Computed values

- HfTiGe (hafnium titanium germanide) (I4/mmm), (001) surface, thickness t = 7.4 Å: r2SCAN density of states within about 0.2 eV of the Fermi energy 1.016 states/eV per atom
- RhPd, (0001) film, about 9 Å thick ({0001} on the underlying hexagonal axes), with Li for the outermost Pd: PBEsol density of states within about 0.2 eV of the Fermi energy 1.047 states/eV per atom
- GeSSe (Pmm2), 2D sheet, 3-layer slab: optB88-vdW density of states within about 0.2 eV of the Fermi energy 0.124 states/eV per atom
- Sr-Ir-Au compound Sr$_4$IrAu (P4/mmm), (101) surface, thickness t = 4.2 Å: PBEsol (remark: doubtful) density of states within about 0.2 eV of the Fermi energy 0.484 states/eV per atom
- CoWP$_2$ (cobalt tungsten phosphide) (P6$_3$/mmc), (11-20) surface, thickness t = 8.2 Å: LDA density of states within about 0.2 eV of the Fermi energy 0.662 states/eV per atom
- La$_2$AgSi$_2$ (lanthanum silver silicide) (C2/m), (010) surface, thickness t = 6.6 Å: PBEsol density of states within about 0.2 eV of the Fermi energy 0.802 states/eV per atom
- Sc-Rh-Pd-Ga compound Sc$_3$Rh$_2$PdGa$_3$ (P-62m), (10-10) surface, thickness t = 12.4 Å: HSE06 (remark: doubtful) density of states within about 0.2 eV of the Fermi energy 0.571 states/eV per atom
- Fe-Ni compound Fe$_4$Ni$_5$, film, in (100) orientation,, film thickness ~11 Å, {110}-oriented with respect to the parent cubic axes: PBEsol density of states within about 0.2 eV of the Fermi energy 1.092 states/eV per atom, spin polarization near E$_F$ -66.81 %, highest spin moment of any atom 2.935 μ_B
- Ta-Mo-Rh compound Ta$_3$Mo$_2$Rh, film, in (010) orientation,, film thickness ~13 Å, {110}-oriented with respect to the parent cubic axes, W in place of the outermost Mo: HSE06 density of states within about 0.2 eV of the Fermi energy 0.553 states/eV per atom
- Mn-Co-Ni compound MnCoNi$_2$ (I4/mmm): HSE06 density of states within about 0.2 eV of the Fermi energy 0.387 states/eV per atom, spin polarization near E$_F$ -47.31 %, highest spin moment of any atom 3.730 μ_B
- Sc-Pd-Ag compound Sc$_2$PdAg (P4/mmm), (110) surface, thickness t = 14.1 Å: r2SCAN (remark: doubtful: the k-mesh, or the interpolation on it, may be too coarse) density of states within about 0.2 eV of the Fermi energy 0.737 states/eV per atom
- Mo-Ru compound Mo$_8$Ru (I4/mmm), (110) surface, thickness t = 19.8 Å: HSE06 density of states within about 0.2 eV of the Fermi energy 0.679 states/eV per atom
- Ti-Co-Sn compound Ti$_4$CoSn (P4/mcc), (101) surface, thickness t = 6.0 Å: HSE06 density of states within about 0.2 eV of the Fermi energy 0.799 states/eV per atom
- La-In compound LaIn, film, in (110) orientation,, ≈14 Å thick, In → Ga substitution at the outermost In sites: LDA density of states within about 0.2 eV of the Fermi energy 0.931 states/eV per atom
- Ti$_3$NSe (Cmcm), (110) surface, thickness t = 6.1 Å: mBEEF density of states within about 0.2 eV of the Fermi energy 0.555 states/eV per atom
- Zr$_2$NbSi$_2$ (zirconium niobium silicide) (P4/mbm), (100) surface, thickness t = 10.3 Å: HSE06 density of states within about 0.2 eV of the Fermi energy 0.573 states/eV per atom
- Fe-Ni-Cu compound Fe$_2$Ni$_3$Cu (P4/mmm), (101) surface, thickness t = 12.1 Å: HSE06 density of states within about 0.2 eV of the Fermi energy 0.356 states/eV per atom, spin polarization near E$_F$ -39.98 %, highest spin moment of any atom 3.366 μ_B
- RbO$_2$ (rubidium oxide) (C2/c), (010) surface, thickness t = 9.0 Å: LDA density of states within about 0.2 eV of the Fermi energy 1.667 states/eV per atom
- Ti2Ni3Cu (P-3m1), (11-20) surface, 4.1 Å film: optB86b-vdW density of states within about 0.2 eV of the Fermi energy 0.992 states/eV per atom
- HfPd2Cu (Pmmn): PBEsol density of states within about 0.2 eV of the Fermi energy 0.401 states/eV per atom, G$_H$ 65.26 GPa, isotropic Young's modulus in the Voigt–Reuss–Hill (VRH) scheme 175.2 GPa, Poisson's ratio ν$_H$ in the Hill approximation 0.342, aggregate compressional wave velocity V$_P$ 4.650 km/s, transverse elastic wave velocity in the polycrystal 2.278 km/s
- Ti-Zn compound Ti$_8$Zn (I4/mmm), (110) surface, thickness t = 12.2 Å: WC density of states within about 0.2 eV of the Fermi energy 1.830 states/eV per atom
- Zr$_3$CuAl$_3$Si$_2$ (zirconium copper aluminum silicide) (P-62m): r2SCAN density of states within about 0.2 eV of the Fermi energy 0.321 states/eV per atom
- Ti-Nb-Mn-Ru compound TiNbMnRu, film, in (110) orientation,, with a thickness of about 9 Å: rev-vdW-DF2 density of states within about 0.2 eV of the Fermi energy 0.863 states/eV per atom
- Mg$_2$InN (magnesium indium nitride) (R-3m), (11-20) surface, thickness t = 6.4 Å: r2SCAN+D3(BJ)-ATM density of states within about 0.2 eV of the Fermi energy 0.200 states/eV per atom